DFT results

compound	symmetry	functional	electron λ_mfp (300 K, r2SCAN) [nm]
Mo₂LaSi₂C	#123	phonons alone in r2SCAN, at 300 K	3.7
Al₆Fe	#63	phonons alone in r2SCAN, at 300 K	7.0